Computed values

NaCl-type LaS by revPBE+D3 (remark: the same as without the splitting, since it is a metal in revPBE+D3) => highest Γ-point phonon frequency including LO-TO splitting 273 1/cm
rock-salt KBr (Fm-3m) by r²SCAN+rVV10 => highest Γ-point phonon frequency including LO-TO splitting 169 1/cm, longitudinal optical phonon frequency at the Γ point 169 1/cm [experiment: zone-centre LO phonon 165 cm⁻¹ (infrared reflectivity oscillator fit)]